Calculated properties

Nb2WTiC4 (R3m, #160), neutral V_C center (next to 6 Nb), 32-atom simulation cell
functional: r2SCAN
density of states within about 0.4 eV of the Fermi level: 0.343 states/eV per atom

NbRhAl2, film with its surfaces parallel to the (110) planes, approximately 8 Å thick, indexed in the ordered unit cell, with Cu on the outermost Al sites
functional: r2SCAN
work function: 4.37 eV

KCaClBr2 (Cmcm, #63)
functional: SevenNet-0 (machine-learned potential)
energy of formation: -2.17 eV per atom

Ga4Al4P7As (R3m, #160), neutral V_Ga center (site 3 of 4), 48-atom host supercell, chemical potentials taken from the elemental phases
functional: PET-OMat-S (machine-learned potential)
defect formation energy: 4.30 eV

Ba3Al2GeSi, (100) film, about 11 Å thick (on the ordered crystal's own axes), with Cd for the outermost Al
functional: vdW-DF2
work function: 2.46 eV

CrSn4Se8 (R-3m), neutral Sn vacancy (site 1 of 2), 26-atom cell, from the pure elements
functional: r2SCAN
defect formation energy: -0.13 eV

Sc7P3 (P63mc, #186), W_Sc center (site 1 of 3), 1 out of 28
functional: HSE06
density of states within about 0.4 eV of the Fermi level: 0.526 states/eV per atom

PtSbS (P213, #198), Se_S center, 1 out of 8
functional: r2SCAN
density of states within about 0.4 eV of the Fermi level: 0.402 states/eV per atom

Sc4ZrAg (P4/mmm, #123), (101) face, thickness t = 9.3 Å
functional: r2SCAN
mean distance to the nearest neighbour: 2.975 Å
distance between the film's outermost nuclei: 8.214 Å
shortest distance between two atoms: 2.852 Å

Ir3Ga2Al (P4/mmm, #123), (101) face, thickness t = 8.6 Å
functional: r2SCAN
work function: 4.23 eV

Ge3Si2C (P3m1, #156), (11-20) face, thickness t = 5.6 Å
functional: r2SCAN
density of states within about 0.2 eV of the Fermi level: 0.241 states/eV per atom

Fe2ZnAl (I-4m2, #119), Cd_Zn center, 1 out of 9
functional: r2SCAN
density of states within about 0.4 eV of the Fermi level: 0.516 states/eV per atom
spin polarisation near the Fermi level: -48.08 %
net spin moment of the cell: 45.18 μB
largest spin moment on one atom: 2.708 μB

Hf3Se2Te4 (P3m1, #156), neutral Te_Se center (site 2 of 2), 36-atom host supercell, chemical potentials taken from the elemental phases
functional: r2SCAN+D3(BJ)
defect formation energy: 0.87 eV

Y4AuGaO (P21/m, #11), neutral V_Au center, 28-atom host supercell, chemical potentials taken from the elemental phases
functional: PET-OMAD-S (machine-learned potential)
defect formation energy: 2.44 eV

BaCuSO (Pmmm, #47)
functional: HSE12s
density of states within about 0.4 eV of the Fermi level: 0.239 states/eV per atom
energy of mixing from BaCuO2 and BaCuS2 in the P4/mmm structure: 240.4 meV/atom

K4HClBr2 (P2/m)
functional: HSE06
calculated widest gap near the Fermi level: 4.804 eV
calculated gap between filled and empty levels: 4.804 eV